Q: What does PET-OMat-S (machine-learned potential) give for Al<sub>5</sub>Ir<sub>4</sub>Pt (space group P4/m)?
A: The ΔH<sub>f</sub> is -0.92 eV/atom.

Task: estimate the DFT-r2SCAN result for AgGa2S3Br (space group Cm).
Answer: ΔH<sub>f</sub> -0.76 eV/atom

Q: What does r2SCAN+rVV10 give for SnCuS<sub>3</sub> (space group R-3) (remark: doubtful: it includes the strain energy of another functional's geometry)?
A: The ΔH<sub>f</sub> is -0.35 eV/atom.

Task: estimate the DFT-PBEsol result for V<sub>2</sub>SiN<sub>2</sub>S<sub>2</sub> (space group P-6m2).
Answer: ΔH<sub>f</sub> -1.00 eV/atom

Task: estimate the PET-OMat-S (machine-learned potential) result for Ti2Ta3Si4 (space group P21/c).
Answer: ΔH<sub>f</sub> -0.65 eV/atom

Task: estimate the DFT-HSE06 result for IrCo<sub>5</sub>Ti<sub>6</sub> (space group Immm) (remark: doubtful: it includes the strain energy of another functional's geometry).
Answer: ΔH<sub>f</sub> -0.67 eV/atom

Q: What does rev-vdW-DF2 give for ZnSnS<sub>2</sub> (space group P6<sub>3</sub>mc)?
A: The ΔH<sub>f</sub> is -0.56 eV/atom.

Task: estimate the DFT (LDA) result for SiSb<sub>2</sub>Te<sub>4</sub> (space group R-3m) (R-3m site ordering, fraction of unlike pairs = 20%) (remark: doubtful: it includes the strain energy of another functional's geometry).
Answer: ΔH<sub>f</sub> -0.03 eV/atom

Q: What does SCAN give for CdK<sub>2</sub>Si (space group Cmcm) (remark: doubtful: it includes the strain energy of another functional's geometry)?
A: The ΔH<sub>f</sub> is -0.08 eV/atom.

Q: What does PET-OMAD-S (machine-learned potential) give for Hf5VC6 (space group C2/m)?
A: The ΔH<sub>f</sub> is -0.88 eV/atom.

Task: estimate the BEEF-vdW result for Cu4MgSn (space group C2/m) (remark: doubtful: it includes the strain energy of another functional's geometry).
Answer: ΔH<sub>f</sub> 0.00 eV/atom

Task: estimate the rev-vdW-DF2 result for Hf<sub>3</sub>S<sub>5</sub>Te (space group P31m).
Answer: ΔH<sub>f</sub> -1.56 eV/atom